Simulation summary

rhombohedral SSb3Y4 (R-3m) / r2SCAN+rVV10 / plasma frequency along a 3.39 eV / plasma frequency along b 3.39 eV / plasma frequency along c 2.03 eV / highest plasma frequency of any direction 3.39 eV
orthorhombic Au4In3Sn (Pmm2) / r2SCAN+rVV10 / plasma frequency along a 7.15 eV / plasma frequency along b 7.30 eV / plasma frequency along c 5.93 eV / highest plasma frequency of any direction 7.30 eV